At the r2SCAN level, polar orthorhombic (Pca21) ZrO$_2$ with Nd on 6.25% of the cation sites and compensating vacancies on 1.56% of the O sites (coherently strained (001) film, 0% biaxial, disorder represented by one Zr$_{30}$Nd$_2$O$_{63}$ quasirandom cell, single ferroelectric domain, 1-axis long, 3-axis parallel to the fluorite-referenced polarization) (remark: not checked against measurements) shows an elastic modulus C44 of 80 GPa, an elastic modulus C55 of 70 GPa and an elastic modulus C66 of 103 GPa.

According to DD-r²SCAN, the $\mathrm{N_{O}}$-$\mathrm{H_{i}}$ complex in low quartz (silica) (net magnetization 1 μB (q = -1), 0 μB (q = -2), metastable geometry for q = -2) (remark: one charge is never the lowest (negative U); the pair isn't bound at some charges; one vibration describes it poorly; from an extrapolated curve; such barriers missed their lab check, and real ones can be far lower) has a nonradiative electron capture barrier in the Marcus approximation, charge state -1 before capture of 0.05 eV and a Marcus hole-capture barrier, q = -2 of 1.66 eV.

According to transition-state theory on r²SCAN+rVV10, the etch step *ZnF + HF(g) → *ZnF-F + H (on 1 O), where F is shared with Zn (HF splitting its H-F bond; once the site has reacted with 1 HF) on bare wurtzite ZnO(10-10) (1.34 nm² cell) (remark: not checked against measurements; a barrierless path may exist; a higher saddle may lie on the way; a lower path may exist) has a log10 of the elementary-step rate constant in s⁻¹ from the adsorbed state at T = 25 °C of 2.2, a log10 of the elementary-step rate constant in s⁻¹ from the adsorbed state at T = 250 °C of 6.8 and a log10 of the elementary-step rate constant in s⁻¹ from the adsorbed state at T = 600 °C of 9.2.

At the PBEsol level, the band of the bend of OH bonded to two Zr (the higher in wavenumber of 2 such; 3 modes per cell) at the reacting site after the step O-H* + SiMe3(NMe2) → O-SiMe3* + HNMe2 on hydroxylated (001) surface of monoclinic ZrO$_2$ with 7.5 bridging OH groups per nm² (1.1 nm² supercell) (remark: not checked against measurements; the product may have lower forms) shows a per-cell infrared absorption intensity for light polarized normal to the surface of 2.7 km/mol.

According to RPBE on r²SCAN+rVV10 geometries, one Ni adatom on free-standing monolayer h-BN with a tetravacancy (one N and its three neighbours removed) whose 6 rim atoms each hold one H (remark: not checked against measurements; assumes that the spin changes freely) has a penetration barrier through the sheet from the landing site of 0.04 eV.

At the PBE0-D3(BJ)/SMD//B3LYP-D4 with no outer waters level, the aqueous conversion of [Bi(H2PO4)2(H2O)4]⁺ (distorted pentagonal pyramidal, singlet, ligand bound by 2 phosphoryl O, protonated at phosphoryl O ×4) to [Bi(H2PO4)2(H2O)5]⁺ (pentagonal bipyramidal, singlet, ligand bound by 2 phosphoryl O, protonated at phosphoryl O ×4) (balanced by liquid water; ligand, in any protonation state: phosphate) (remark: not checked against measurements) shows a standard ΔG at 25 °C of 12.4 kJ/mol.

According to RPBE on rescaled r²SCAN geometries, diffusion of interstitial He in ruthenium monosilicide (No. 221) (remark: not checked against measurements; the barrier differs much at the rougher settings that chose the path) has an E$_m$ (3D diffusion, without ZPE) of 0.42 eV and a 3D diffusion barrier with r2SCAN zero-point correction of 0.36 eV.

According to transition-state theory on rev-vdW-DF2//r²SCAN+rVV10, the reaction CH3(g) + H* → CH4(g) (abstraction by a radical) at a surface Ge atom on H-covered Ge(001)-2×1 (2.56 nm² cell) (remark: r2SCAN+rVV10 missed its lab check on barriers) has a base-10 logarithm of the per-site rate (s⁻¹, per free site) of barrier crossing from the gas at 1 Torr and 300 °C of 4.9, a base-10 logarithm of the per-site rate (s⁻¹, per free site) of barrier crossing from the gas at 1 Torr and 400 °C of 4.8 and a base-10 logarithm of the per-site rate (s⁻¹, per free site) of barrier crossing from the gas at 1 Torr and 500 °C of 4.7.

According to rev-vdW-DF2, CO$_2$(ads) on RuAl(100) (Al-term., 11.2 CO/nm² preadsorbed) (1.07 nm² surface supercell) (remark: this method missed its lab check on clean surfaces; an adsorbed state may be short-lived; it binds differently on the clean surface) has an adsorption energy penalty vs. the clean surface (positive = weaker binding) of 1.55 eV.

According to RPBE//rev-vdW-DF2, the reaction TiCpCl3* → TiCpCl2* + Cl* on Si-terminated C54-TiSi2(111) precovered with 3.3 (Cp) per nm² (1.82 nm² surface supercell) (remark: only an estimate, as no saddle converged; the clean surface's cell may differ in width; it binds differently on the clean surface) has a ΔE$_a$,app (covered − clean), with gas-phase reference states of -0.08 eV.

According to optB88-vdW//rev-vdW-DF2, the elementary step (CH3C5H4)* + O* → cyclo[C(CH$_2$)CHCHCHCH]* + OH* on the Rh(100) surface (remark: not checked against measurements) has a surface reaction energy ΔE, each adsorbate in its own cell of -0.36 eV.

At the harmonic transition-state theory on rev-vdW-DF2 level, the reaction Ru(C2H5)Cp(CO)2* → RuCp(CO)2* + C2H5* on Ru(0001) precovered with 7.5 NH per nm² (1.59 nm² surface supercell) (remark: this method missed its lab check on clean surfaces' barriers; the layer has a lower arrangement that the search missed; may be too fast, as any rise to the separated fragments isn't counted) shows a 200 °C forward rate constant, log10(k/s⁻¹) of 2.0, a 300 °C forward rate constant, log10(k/s⁻¹) of 3.9 and a 400 °C forward rate constant, log10(k/s⁻¹) of 5.3.